Calculated properties

We ran r2SCAN + spin-orbit coupling on α-Cr5Al8 and found that its magnetic anisotropy energy density is -0.016 MJ/m³ and its E_MAE is -0.0039 meV per magnetic atom.

When TiVMn2 intermetallic (No. 123) is calculated with r2SCAN + spin-orbit coupling, the magnetic anisotropy energy density is -0.028 MJ/m³ and the E_MAE is -0.0032 meV per magnetic atom.

When Sr2CaIrO6 (strontium calcium iridium oxide) (No. 14) is calculated with r2SCAN + spin-orbit coupling, the magnetic anisotropy energy density is 2.89 MJ/m³ and the E_MAE is 2.5 meV per magnetic atom.

We ran r2SCAN + spin-orbit coupling on LaFeGe (lanthanum iron germanide) (No. 129) and found that its magnetic anisotropy energy density is 0.14 MJ/m³ and its E_MAE is 0.056 meV per magnetic atom.